{"formula": "Al diffusion along the Σ17 (410)[001] symmetric tilt grain boundary in fcc Cu", "xc": "r²SCAN", "remark": "this method missed its lab check", "E_a along [001], with any defect formation energy included [eV]": 0.73}